Computed values

- orthorhombic Sm2GeB2O8 (space group #60), (100)-oriented surface: r2SCAN meta-GGA specific surface energy 1.06 J m⁻²
- orthorhombic TiFe5 (space group #65), (010)-oriented surface: r2SCAN meta-GGA specific surface energy 2.30 J m⁻²